DFT results

a-InGaZnO4 (low density, 5.53 g/cc), Ga atom (neighbours O at 1.83, 1.84 and 1.86 Å; nearest metal In at 2.94 Å; 1.67 Å from the defect) with the most spin in its sphere at an O vacancy (charge +1; the missing O was bonded to 2 In, 1 Ga and 1 Zn; nearest metals Ga at 1.7 Å, Zn at 2.0 Å, In at 2.5 Å, In at 2.9 Å and Ga at 3.2 Å) | LAK on r²SCAN geometries (remark: not checked against measurements; a learned potential made the glass; the isotropic part lacks core polarization; this form is never the stable one in HSE06) | isotropic hyperfine parameter for ⁶⁹Ga: 1378 MHz | gallium-69 principal hyperfine value of least magnitude: 1316 MHz | intermediate-magnitude ⁶⁹Ga A-tensor principal component: 1319 MHz | largest-magnitude principal value of the ⁶⁹Ga hyperfine tensor: 1501 MHz
gas-phase ion-pair formation e⁻ + Ti(NHMe)4 → Ti(NHMe)3⁺ + NHMe⁻ + e⁻ | PBE0-D3(BJ)//ωB97X-D3(BJ) (remark: not checked against measurements) | thermochemical threshold at 0 K: 8.89 eV
asymmetric Σ9 (11 11 -1)/(-1-11) grain boundary with tilt axis [1-10] in face-centered cubic iridium | GGA-PBEsol (remark: not checked against measurements) | work of separation per unit area: 4.51 J/m2
amorphous SiO2 with a methylated surface, used as a model of SiOCH, having 2.8 Si-CH3 and 1.4 OH per square nanometer, RuO4 adsorbed on a full inhibitor layer of (dimethylamino)trimethylsilane (bound by SiMe3(NMe2) + H* → SiC3H9* + C2H7N; 0.7 per nm²), cell footprint 1.45 nm², gas pressure set to 10 Pa | transition-state theory on r²SCAN+rVV10 (remark: not checked against measurements; one patch of a glass that a learned potential made; the slab may have a lower form; with estimated vibrations) | log10 of the equilibrium fractional coverage by the intact molecule at 250 °C, ignoring reactions: -6.5
CO adsorbed on hydroxylated monoclinic HfO2(-111) with 2.3 × 10¹⁴ terminal and 2.3 × 10¹⁴ bridging OH per cm², molecular adsorption, coverage 0.76 nm⁻² | ωB97M-V//r²SCAN+rVV10 (remark: not checked against measurements) | Ead (negative values indicate attraction to the surface): -0.58 eV
Mo((CH3)3CN)2(N(CH3)2)2 adsorbed on Mo(110) precovered with 14.3 Si per nm², in-plane cell area 1.75 nm² | r²SCAN+rVV10//rev-vdW-DF2 (remark: the same calculation in rev-vdW-DF2 missed its lab check on clean surfaces; an adsorbed state may be short-lived) | adsorption energy, with more negative values meaning stronger binding: -2.49 eV | change in adsorption energy relative to the clean surface (positive = weaker binding): 2.78 eV
Si(NH2)2F-NHSiH3 + H3O⁺ acid hydrolysis reaction in water (Si–N cleavage, silicon nitride cluster model), 3 extra explicit H2O, [etchant] = 1 M, associative pathway | PBE0-D3(BJ)/SMD//B3LYP-D4 (remark: this method missed its lab check) | ΔGRC relative to isolated reactants (T = 25 °C): -7.6 kJ mol⁻¹ | ΔG of TS1 for Si-O bond formation at 25 °C with respect to the separate reactants: 9.5 kJ mol⁻¹ | G_rel of the 1st intermediate (adduct, T = 25 °C, referenced to separated reactants): -12.2 kJ mol⁻¹ | Gibbs free energy of the second transition state (H transfer) relative to the separated reactants at 25 °C: -13.7 kJ mol⁻¹ | Gibbs free energy of the second intermediate (adduct) relative to the separated reactants at 25 °C: -22.9 kJ mol⁻¹ | Gibbs free energy of the third intermediate (adduct) relative to the separated reactants at 25 °C: -64.1 kJ mol⁻¹
Ni (space group Fm-3m, #225), Cd impurity on the (111) surface, unreconstructed (557) slab with close-packed, square-faceted steps and 12.0 Å terraces, Cd embedded in the outermost layer on step-foot Ni sites at 7.3 Å intervals along the step | RPBE on rescaled PBEsol geometries | Cd magnetic moment: 0.0 Bohr magnetons
uncharged aqueous species [Fe(C3H2O4)(OH)(H2O)3], octahedral, sextet, ligand bound by 2 carboxyl O; ligand, in any protonation state: malonate | B3LYP-D4/C-PCM with no outer waters | maximum harmonic frequency ω_max: 3825 cm⁻¹
Si3H8* on Si-terminated NbSi2(10-12) | rev-vdW-DF2 (remark: this method missed its lab check on binding energies; some starts fell apart, so it may be short-lived) | ΔG_ads (harmonic approximation, 200 °C, 10 Pa): -0.13 eV | ΔG_ads (harmonic approximation, 300 °C, 10 Pa): 0.18 eV | ΔG_ads (harmonic approximation, 400 °C, 10 Pa): 0.49 eV
Cu2LiSi (space group Fm-3m, #225), monocrystalline with (111) top facet, current flow along [10-1], zero surface specularity | r²SCAN + a Boltzmann size-effect model (remark: not checked against measurements; its bulk resistivity comes from a calculation that missed its lab check) | resistivity at 295 K for a film thickness of 5 nm: 14.6 micro-ohm cm | resistivity at 295 K for a film thickness of 10 nm: 10.1 micro-ohm cm | resistivity at 295 K for a film thickness of 20 nm: 7.65 micro-ohm cm
C-substituted GaAs (F-43m, 1.56% C occupancy on the As site, 3.4×10²⁰ cm⁻³), periodically repeated neutral dopants, lattice constants fixed at the undoped r2SCAN values, no SOC | LAK on r²SCAN geometries (remark: the same calculation in HSE06 missed its lab check) | computed energy gap change of the dopant-free host with an equal number of holes in a homogeneous neutralizing background: 0.000 eV | absorption-edge blueshift for the pristine host with as many holes and a uniform compensating background: 0.281 eV | optical mass of the pristine host at the same hole density with compensating jellium: 0.411 m₀ | unscreened plasma energy of the undoped host at the same hole concentration with a jellium background: 1.07 eV
Ga_Mo defect in a free-standing 2H-MoS2 monolayer | rev-vdW-DF2 (remark: not checked against measurements) | formation energy when neutral (from solid Ga and bcc Mo): 4.91 eV
one Kr atom on free-standing graphene with a six-atom hole (one ring) | rev-vdW-DF2 on r²SCAN+rVV10 geometries (remark: r2SCAN+rVV10 missed its lab check on the few such cases measured; partly strain, at r2SCAN+rVV10's lattice constant) | permeation transition-state energy relative to the gas phase: 0.47 eV | permeation barrier from the physisorbed state: 0.60 eV
AlHCl2* dissociation to AlCl2* + H* on the CoAl(110) surface exposing both Al and Co | r²SCAN+rVV10//rev-vdW-DF2 (remark: the same calculation in rev-vdW-DF2 missed its lab check; the slab's lower magnetic state isn't used) | barrier height from the adsorbed reactant to the transition state: 0.04 eV | ETS − E(gas-phase reactant): -3.01 eV
β-SiC, vacant silicon site paired with oxygen incorporated on the carbon sublattice (Va_{Si}–O_{C}), 3C polytype, charge -1, spin 1/2, about Cs symmetry, nucleus: Si with 4 C at 1.88 to 1.89 Å, 4.63 Å from the atom with the most spin, mean of 2 alike | PBEsol on HSE06 geometries (remark: not a gapped ground state in this method; the isotropic part lacks core polarization) | A_iso(²⁹Si): -5.26 MHz | b(²⁹Si) (A∥ = a + 2b): -1.17 MHz
Si, substitutional copper (Cu_{Si}), charge 0, spin 1/2, about Cs symmetry, nucleus: Cu with 4 Si at 2.28 to 2.37 Å, part of the defect, 2.37 Å from the atom with the most spin | PBEsol on HSE06 geometries (remark: not checked against measurements; not the lowest state that a search found; not HSE06's ground state; a mean over unlike nuclei or directions; may be spin-contaminated; sensitive to the k-mesh; rough, as it's sensitive to the k-mesh) | e²Qq/h for ⁶³Cu: 40.7 MHz
clean (111) facet of Cu, reaction Ru(EtCp)2 → Ru(EtCp)* + EtCp* (Ru(EtCp)2 = bis(ethylcyclopentadienyl)ruthenium) at a full inhibitor layer of CF3COOH (bound by CF3COOH → C2O2F3* + ½ H2; 6.1 per nm²), less one molecule per cell,, cell footprint 1.48 nm², gas pressure set to 10 Pa | transition-state theory on rev-vdW-DF2//r²SCAN+rVV10 (remark: not checked against measurements; a surface atom is drawn up, over an unknown barrier; from a constrained structure, not a true saddle; the adsorbed precursor is ionized, so this holds only at about one per cell; the final products' energy is unknown; the inhibitors move aside, over an unknown barrier; with estimated vibrations) | log10(net TOF / s⁻¹) at 150 °C, without competing reactions: -40.4 | log10(net TOF / s⁻¹) at 250 °C, without competing reactions: -32.8 | log10(net TOF / s⁻¹) at 350 °C, without competing reactions: -27.6
bixbyite In2O3 (space group Ia-3), F on O's site, charge +1, no free-carrier scattering, 1e20 defects/cm³ | PBEsol (partly with r²SCAN force constants) + T-matrix and Boltzmann transport (remark: the same calculation in r2SCAN missed its lab check on dopants that give free carriers; the defect's scattering is probably a little low; the change in the bonds probably reaches beyond the atoms calculated) | mean phonon scattering rate at 0.5 THz due solely to defect-induced IFC changes: 0.0042 ns⁻¹ | mean phonon scattering rate at 1 THz due solely to defect-induced IFC changes: 0.078 ns⁻¹ | mean phonon scattering rate at 1.5 THz due solely to defect-induced IFC changes: 0.47 ns⁻¹ | mean phonon scattering rate at 2 THz due solely to defect-induced IFC changes: 1.9 ns⁻¹ | mean phonon scattering rate at 3 THz due solely to defect-induced IFC changes: 13 ns⁻¹ | mean phonon scattering rate at 4 THz due solely to defect-induced IFC changes: 17 ns⁻¹
thermal ALD of Ru on Ru(10-15) from RuCp2, then CH3OH, doses: 10 Pa for 2 s then 100 Pa for 10 s, with 5 s purges | a mean-field microkinetic model on rev-vdW-DF2 (worse than guessing on published processes) (remark: this model missed its lab check; every site acts as a step edge in the model; the precursor already loosens a ligand as it lands; the model has no sink for the precursor's carbon, so any that stays limits growth; no growth of Ru, with solid C favoured; that may be false, as this functional puts deposition too far uphill) | net Ru GPC at 100 °C: 0.00 atoms/nm² | net Ru GPC at 200 °C: 0.00 atoms/nm² | net Ru GPC at 300 °C: 0.00 atoms/nm² | net Ru GPC at 400 °C: 0.00 atoms/nm²
SiCl2F2(a) → SiCl2F(a) + F(a) on the Si-terminated (112) face of the tetragonal polymorph of WSi2 | RPBE//rev-vdW-DF2 (remark: not checked against measurements) | ΔE of reaction with adsorbates at infinite separation: -1.14 eV
ordinary oxygen site in the vicinity of the interface of amorphous Al2O3 on amorphous In3GaZn2O8, 6.7 Å into the amorphous In3GaZn2O8 from interface 2, total charge +1, reaction: O-H → H on another O, sought towards the channel's middle | HISS + transition-state theory with a kT/h prefactor (remark: one path at one site in one model; not checked against measurements) | common logarithm of the zero-point-corrected back-reaction rate in s⁻¹ at 125 °C: 10.7 | common logarithm of the zero-point-corrected back-reaction rate in s⁻¹ at 400 °C: 11.9
an isolated pair of neutral Mg and Re atoms, lowest electronic state found, classical scattering by the repulsive part of the potential, by centre-of-mass energy | scalar-relativistic ωB97M-V (remark: not checked against measurements) | σm at 100 eV: 3.83 Å² | σm at 300 eV: 2.28 Å² | σm at 1000 eV: 1.16 Å² | σm at 3000 eV: 0.586 Å²
Mn substituting for Co at the coincidence interface of Si-terminated CoSi2(111) with β-Si3N4(0001), 1 solute per 0.49 nm², 4:1 surface unit cell match, twist angle 0°, Si3N4 strain -1.2% and -1.2% | r²SCAN (remark: not checked against measurements; an idealized interface, with no sites tried inside the Si3N4; the fracture surfaces are metastable) | ΔEFS of a substitutional solute, bulk CoSi2 site to CoSi2 fracture surface (negative if bound): -0.50 eV